Calculated properties

With r²SCAN, we obtain for the (1 1 0) surface of Zr$_2$Co$_2$Sn [Cmmm, orthorhombic] (7.4 Å thick film) a work function of 3.52 eV.

With WC, we obtain for the (10-10) surface of Sc4Ru3Ga [R-3m] (6.5 Å film) a work function of 3.16 eV.

With PBEsol+U+SOC, we obtain for the (1 1 0) surface of Gd$_2$AgZn [P4/mmm, tetragonal] (10.1 Å thick film) a work function of 3.28 eV.

With HSEsol, we obtain for the (1 1 0) surface of Zr$_3$Au$_2$In [P4/mmm, tetragonal] (8.7 Å thick film) a work function of 3.95 eV.